Q: What does r²SCAN+rVV10 with HSE06 band edges give for a film of TiSi₂(010) (Cmcm) on tetragonal AgLaOS(001) (remark: this method failed a lab check: a barrier's change between two metals on one substrate)?
A: The barrier height ΦBn is -0.0625 eV and the barrier height ΦBp is 2.46 eV.

Q: What does r²SCAN+rVV10 with HSE06 band edges give for Fm-3m Au(110) on F-43m TiCoSb(110) (remark: this method failed a lab check: a barrier's change between two metals on one substrate)?
A: The barrier height ΦBn is 0.747 eV and the barrier height ΦBp is 0.653 eV.

Q: What does r²SCAN with HSE06 band edges give for a Sr contact on ZnTe(110) (remark: this method failed a lab check: a barrier's change between two contacts on one III–V crystal; this method failed a lab check: a barrier's change between two nitrides or other such compounds on Si or Ge)?
A: The barrier height ΦBn is 0.708 eV and the barrier height ΦBp is 1.25 eV.

Q: What does r²SCAN+rVV10 with HSE06 band edges give for a film of hexagonal Mg(101̄0) on rock-salt MgO(100) (remark: this method failed a lab check: a barrier's change between two metals on one substrate)?
A: The barrier height ΦBn is 2.45 eV and the barrier height ΦBp is 4.24 eV.

Task: estimate the r²SCAN with HSE06 band edges result for Y on Si(001).
Answer: barrier height ΦBn 0.124 eV and barrier height ΦBp 0.995 eV
In experiments on Y on Si, the Schottky barrier for electrons is 0.39 eV (n-type Si, contact is silicide formed by reaction of the metal) and the Schottky barrier for holes is 0.7 eV (p-type).

Q: What does r²SCAN+rVV10 with HSE06 band edges give for NiAl(110) on LaScO3(100) (orthorhombic perovskite structure)?
A: The barrier height ΦBn is 2.28 eV.

Task: estimate the r²SCAN+rVV10 with HSE06 band edges result for a film of fluorite-type PrH₂(110) on tetragonal BaSrTi₂O₆(100) [perovskite (110)] (remark: this method failed a lab check: a barrier's change between two metals on one substrate; 4f levels left out).
Answer: barrier height ΦBn 0.0345 eV and barrier height ΦBp 3.27 eV

Q: What does r²SCAN+rVV10 with HSE06 band edges give for Sn(100) on NaCl(001) (rock salt structure)?
A: The barrier height ΦBn is 3.05 eV.

Q: What does r²SCAN+rVV10 with HSE06 band edges give for Fd-3m NdPt2(111) on P63/mmc BN(0001) (remark: this method failed a lab check: a barrier's change between two metals on one substrate; 4f levels left out)?
A: The barrier height ΦBn is 1.93 eV and the barrier height ΦBp is 3.59 eV.

Task: estimate the r²SCAN+rVV10 with HSE06 band edges result for ML SnSe₂ supported on Sc(0001) (remark: the sheet didn't stay whole; this method failed a lab check: a barrier's change between two contacts, against spectra).
Answer: barrier height ΦBn 0.662 eV and barrier height ΦBp 0.773 eV

Task: estimate the r²SCAN+rVV10 with HSE06 band edges result for a film of cubic SrMg(110) on monoclinic ZnWO₄(110) (remark: this method failed a lab check: a barrier's change between two metals on one substrate).
Answer: barrier height ΦBn 0.215 eV and barrier height ΦBp 4.13 eV

Task: estimate the r²SCAN+rVV10 with HSE06 band edges result for P63/mmc Re(10-10) on I4/mmm Sr2TiO4(001) (remark: this method failed a lab check: a barrier's change between two metals on one substrate).
Answer: barrier height ΦBn 0.104 eV and barrier height ΦBp 3.43 eV

Q: What does r²SCAN+rVV10 with HSE06 band edges give for ML PtSe₂ supported on Cr(100) (remark: the sheet didn't stay whole; this method failed a lab check: a barrier's change between two contacts, against spectra)?
A: The barrier height ΦBn is 2.14 eV and the barrier height ΦBp is -0.399 eV.

Task: estimate the r²SCAN+rVV10 with HSE06 band edges result for a film of hexagonal NiAs(101̄1) on tetragonal BaWO₄(001) (remark: this method failed a lab check: a barrier's change between two metals on one substrate).
Answer: barrier height ΦBn 1.82 eV and barrier height ΦBp 4.40 eV

Q: What does r²SCAN+rVV10 with HSE06 band edges give for a film of orthorhombic CrB(111) on fluorite CaF₂(110) (remark: this method failed a lab check: a barrier's change between two metals on one substrate)?
A: The barrier height ΦBn is 4.18 eV and the barrier height ΦBp is 5.31 eV.

Task: estimate the r²SCAN+rVV10 with HSE06 band edges result for NiAl(110) on KBr(110) (rock salt structure).
Answer: barrier height ΦBn 2.74 eV

Q: What does r²SCAN+rVV10 with HSE06 band edges give for Sb(0001)/rock salt-structured SrO(001)?
A: The barrier height ΦBn is 3.65 eV.

Q: What does r²SCAN+rVV10 with HSE06 band edges give for a film of rutile IrO₂(100) on cubic MgAl₂O₄(110) (remark: this method failed a lab check: a barrier's change between two metals on one substrate)?
A: The barrier height ΦBn is 4.81 eV and the barrier height ΦBp is 2.46 eV.

Task: estimate the r²SCAN+rVV10 with HSE06 band edges result for a film of hexagonal Co(101̄1) on trigonal MgBe₂N₂(101̄1) (remark: this method failed a lab check: a barrier's change between two metals on one substrate).
Answer: barrier height ΦBn 3.47 eV and barrier height ΦBp 1.96 eV

Q: What does r²SCAN+rVV10 with HSE06 band edges give for a film of cubic LuMg(100) on tetragonal ZnGeAs₂(100), coincidence cell 2 (remark: this method failed a lab check: a barrier's change between two metals on one substrate)?
A: The barrier height ΦBn is 0.487 eV and the barrier height ΦBp is 0.534 eV.

Q: What does r²SCAN+rVV10 with HSE06 band edges give for a film of hexagonal Mg(101̄0) on c-BN(110) (remark: this method failed a lab check: a barrier's change between two metals on one substrate)?
A: The barrier height ΦBn is 2.38 eV and the barrier height ΦBp is 3.41 eV.

Q: What does r²SCAN+rVV10 with HSE06 band edges give for Pt(001) on ZrO2(110) (polar orthorhombic hafnia structure)?
A: The barrier height ΦBn is 2.83 eV.

Q: What does r²SCAN+rVV10 with HSE06 band edges give for a film of cubic YP(100) on cubic SrO(100) (remark: this method failed a lab check: a barrier's change between two metals on one substrate)?
A: The barrier height ΦBn is 2.40 eV and the barrier height ΦBp is 2.38 eV.

Task: estimate the r²SCAN+rVV10 with HSE06 band edges result for a film of TiSi₂(010) (Cmcm) on trigonal Ge₂As₂Te₅(0001), coincidence cell 2 (remark: this method failed a lab check: a barrier's change between two metals on one substrate).
Answer: barrier height ΦBn -0.0421 eV and barrier height ΦBp 0.494 eV